Simulation summary

Within GGA-PBEsol, Mo3 Ru1 [P4/mmm, #123] is found to have a bulk modulus of 287 GPa. Within GGA-PBEsol, Au2 Bi1 In2 Sb1 [R3m, #160] is found to have a bulk modulus of 74 GPa. Within r²SCAN, TiRuIrGa [F-43m] is found to have a bulk modulus of 249 GPa. Within GGA-PBEsol, HfAu3S4 [P-43m] is found to have a bulk modulus of 31 GPa. Within GGA-PBEsol, Nb1 S6 Ta5 [P-31m, #162] is found to have a bulk modulus of 215 GPa. Mo6 Ta1 Ti1 [Amm2, #38] was studied in SevenNet-0 (machine-learned potential), where its bulk modulus equals 220 GPa. Co1 Ta3 [P4/mmm, #123] was studied in EAM (force field), where its bulk modulus equals 161 GPa. Cs3 Pd2 Rb1 Te4 [C2, #5] was studied in PET-OMat-S (machine-learned potential), where its bulk modulus equals 21 GPa. Ag1 Y3 Zn2 [P-3m1, #164] was studied in GGA-PBEsol, where its bulk modulus equals 70 GPa. Ge1 Ni2 Pd1 Si2 [P4mm, #99] was studied in GGA-PBEsol, where its bulk modulus equals 157 GPa. Within GGA-PBEsol, Al1 Ga1 In1 Sb3 [Cm, #8] is found to have a bulk modulus of 49 GPa. Within GGA-PBEsol, Mg2 O4 Zr1 [C2/m, #12] is found to have a bulk modulus of 136 GPa.